Sc3NO3 (P2_1/m); HLE16; average high-frequency dielectric constant 5.814; n_avg (long-wavelength limit, mean over directions) 2.411
Pd (Fm-3m), V substituting for Pd, 1 in 27; hybrid DFT (HSE06); mean density of states in a window of roughly ±0.4 eV centred on EF 1.121 states/eV per atom
MgGa2S2Te2 (P1); DFT (r2SCAN); mean atomic volume 27.4 Å³/atom
potassium chromite (P6_3/mmc); DFT-PBEsol (remark: not the ground state); largest atomic spin magnetic moment 2.571 μB
HfW3C4(010) surface (C2/m), 4.7 Å slab; HSEsol+SOC (remark: doubtful: it includes the strain energy of another functional's geometry); surface energy γ 3.35 J m-2
GeSc2Te4(100) surface (I-4m2), 8.7 Å slab; HSEsol; theoretical direct band gap 1.134 eV
AgS2 (Fmmm), copper incorporated on the silver sublattice (Cu(Ag)), site fraction 1/10; SevenNet-l3i5 (machine-learned potential) (remark: doubtful: it includes the strain energy of another functional's geometry); substitutional energy -0.27 eV
Ni3Ge, slab model of the (100) surface, ≈9 Å thick, Ni → Ru substitution at the outermost Ni sites; hybrid DFT (HSE06); workfunction 4.94 eV
Ge8S3Se3Te2 (Cm), isolated sheet, number of layers: 1; r²SCAN+SOC; theoretical band-gap energy 1.22 eV
IrPdZnSn(100) surface (I-4m2), 6.2 Å slab; hybrid DFT (HSE06); mean density of states in a window of roughly ±0.2 eV centred on EF 0.337 states/eV per atom
YAl, slab model of the (001) surface, ≈11 Å thick, Al → In substitution at the outermost Al sites; hybrid DFT (HSE06); workfunction 3.63 eV
KNaZn3O4 (Cm), neutral oxygen vacancy (V(O)) (next to 2 Na and 2 Zn), periodic cell with 27 atoms; DFT (LDA); theoretical largest energy gap near the Fermi level 1.032 eV; theoretical energy separation between the highest filled and lowest empty states 1.032 eV
CoPt (P-3m1), (10-10) surface, 4.6 Å film; hybrid DFT (HSE06); theoretical band-gap energy 0.00 eV; vs measured: bulk CoPt (phase not stated): band gap = 0 eV (metallic, no gap)
AuCu2Sn3(11-20) surface (R-3), 10.9 Å slab; HSEsol; workfunction 4.42 eV
Cd2HgS2Se (Cmc21), (100) surface, 18.9 Å film; HISS; theoretical direct band gap 2.115 eV
YHf2N3, (11-20) film, about 10 Å thick (on the ordered crystal's own axes); SG4; mean density of states in a window of roughly ±0.2 eV centred on EF 0.447 states/eV per atom